Computed values

r2SCAN on HSE06 geometries run on diamond cubic Si (Fd-3m), Bi on Si's site next to a vacancy of Si, charge -1, spin 1, about C3v symmetry, nucleus: Si with 4 Si at 2.36 to 2.37 Å, 2.36 Å from the atom with the most spin, mean of 6 alike (remark: the isotropic part lacks core polarization) finished: isotropic ²⁹Si hyperfine coupling a = -6.11 MHz, axial ²⁹Si hyperfine coupling b (A∥ = a + 2b) = -1.91 MHz
DD-PBE0 on HSE06 geometries run on 4H-SiC, molybdenum incorporated on the silicon sublattice, 4H polytype, charge 0, spin 1, on the quasi-cubic site of Si, about C3v symmetry, nucleus: Si with 4 C at 1.87 to 1.90 Å, 3.04 Å from the atom with the most spin, mean of 3 alike (remark: the isotropic part lacks core polarization) finished: isotropic ²⁹Si hyperfine coupling a = -29.1 MHz, axial ²⁹Si hyperfine coupling b (A∥ = a + 2b) = -1.50 MHz
r2SCAN on HSE06 geometries run on α-quartz SiO₂, aluminum incorporated on the silicon sublattice complexed with hafnium incorporated on the silicon sublattice, charge 0, spin 1/2, about C1 symmetry, nucleus: Si with 4 O at 1.60 to 1.62 Å, 4.75 Å from the atom with the most spin (remark: HSE06, which gave the structure, may spread the hole too far; the isotropic part lacks core polarization) finished: isotropic ²⁹Si hyperfine coupling a = 1.00 MHz, axial ²⁹Si hyperfine coupling b (A∥ = a + 2b) = -0.12 MHz
DD-PBE0 on HSE06 geometries run on sinoite (Si₂N₂O), carbon incorporated on the nitrogen sublattice complexed with a nitrogen-on-oxygen antisite, charge +1, spin 1/2, about C1 symmetry, nucleus: Si with 1 O at 1.61 Å, 2 N at 1.72 to 1.73 Å and 1 C at 1.89 Å, 2.93 Å from the atom with the most spin (remark: the isotropic part lacks core polarization) finished: isotropic ²⁹Si hyperfine coupling a = -38.7 MHz, axial ²⁹Si hyperfine coupling b (A∥ = a + 2b) = -5.94 MHz
PBEsol on HSE06 geometries run on β-Si₃N₄, silver incorporated on the silicon sublattice, charge 0, spin 3/2, about Cs symmetry, nucleus: Si with 4 N at 1.72 to 1.73 Å, 1.73 Å from the atom with the most spin, the higher in axial coupling's size of 2 such (remark: the isotropic part lacks core polarization) finished: isotropic ²⁹Si hyperfine coupling a = 5.64 MHz, axial ²⁹Si hyperfine coupling b (A∥ = a + 2b) = -0.41 MHz
r2SCAN on HSE06 geometries run on rutile GeO₂ (P4₂/mnm), gallium incorporated on the germanium sublattice complexed with silicon incorporated on the germanium sublattice, charge +1, spin 1, about Cs symmetry, nucleus: Si with 6 O at 1.73 to 1.85 Å, part of the defect, 4.62 Å from the atom with the most spin (remark: the isotropic part lacks core polarization) finished: isotropic ²⁹Si hyperfine coupling a = 10.1 MHz, axial ²⁹Si hyperfine coupling b (A∥ = a + 2b) = -0.17 MHz
hybrid DFT (HSE06) run on zinc-blende Si₀.₅Ge₀.₅, chromium incorporated on the silicon sublattice, an ordered alloy, charge 0, spin 1, about Td symmetry, nucleus: Si with 4 Ge at 2.40 Å, 5.53 Å from the atom with the most spin, mean of 6 alike (remark: may be spin-contaminated; the isotropic part lacks core polarization) finished: isotropic ²⁹Si hyperfine coupling a = -0.24 MHz, axial ²⁹Si hyperfine coupling b (A∥ = a + 2b) = -0.15 MHz
hybrid DFT (HSE06) run on diamond-cubic Ge (Fd3̄m), substitutional silicon atom complexed with interstitial hydrogen, at the measured lattice, charge 0, spin 1/2, about C3v symmetry, nucleus: Si with 1 H at 1.59 Å and 3 Ge at 2.37 to 2.38 Å, part of the defect, 3.32 Å from the atom with the most spin (remark: this charge is never the stable one; probably depends on the cell's size; the isotropic part lacks core polarization) finished: isotropic ²⁹Si hyperfine coupling a = -151 MHz, axial ²⁹Si hyperfine coupling b (A∥ = a + 2b) = -24.4 MHz
hybrid DFT (HSE06) run on bixbyite Y₂O₃, calcium incorporated on the yttrium sublattice complexed with silicon incorporated on the yttrium sublattice, charge -1, spin 1/2, on the Y site with 6 O at a mean 2.28 Å and the Y site with 6 O at a mean 2.28 Å, about C1 symmetry, nucleus: Si with 4 O at 1.66 to 1.70 Å, part of the defect, 3.75 Å from the atom with the most spin (remark: this charge is never the stable one; the isotropic part lacks core polarization) finished: isotropic ²⁹Si hyperfine coupling a = -20.1 MHz, axial ²⁹Si hyperfine coupling b (A∥ = a + 2b) = -0.72 MHz
PBEsol on HSE06 geometries run on monoclinic ZrO2 (P21/c), Al on Zr's site next to Si on Zr's site, charge 0, spin 1/2, about C1 symmetry, nucleus: Si with 4 O at 1.64 to 1.66 Å, part of the defect, 2.89 Å from the atom with the most spin (remark: a lower, rearranged state exists; the isotropic part lacks core polarization) finished: isotropic ²⁹Si hyperfine coupling a = 16.7 MHz, axial ²⁹Si hyperfine coupling b (A∥ = a + 2b) = -0.61 MHz
hybrid DFT (HSE06) run on alpha-Al₂O₃ (R3̄c), carbon incorporated on the oxygen sublattice complexed with silicon incorporated on the aluminum sublattice, charge +1, spin 1, about C1 symmetry, nucleus: Si with 5 O at 1.78 to 1.92 Å and 1 C at 1.83 Å, part of the defect, 1.83 Å from the atom with the most spin (remark: the isotropic part lacks core polarization) finished: isotropic ²⁹Si hyperfine coupling a = 35.3 MHz, axial ²⁹Si hyperfine coupling b (A∥ = a + 2b) = -0.61 MHz
DD-PBE0 on HSE06 geometries run on h-BN (P63/mmc), Si on B's site next to Si on B's site, at the measured lattice, charge +1, spin 1/2, about C1 symmetry, nucleus: Si with 3 N at 1.69 to 1.71 Å, part of the defect and with the most spin (remark: the isotropic part lacks core polarization) finished: isotropic ²⁹Si hyperfine coupling a = -872 MHz, axial ²⁹Si hyperfine coupling b (A∥ = a + 2b) = -62.0 MHz
hybrid DFT (HSE06) run on Hf1 O4 Si1 (I4₁/amd), boron incorporated on the silicon sublattice complexed with interstitial hydrogen, charge +1, spin 1/2, about C1 symmetry, nucleus: Si with 4 O at 1.62 to 1.63 Å, 3.2 Å from the atom with the most spin (remark: the isotropic part lacks core polarization) finished: isotropic ²⁹Si hyperfine coupling a = 1.02 MHz, axial ²⁹Si hyperfine coupling b (A∥ = a + 2b) = -0.36 MHz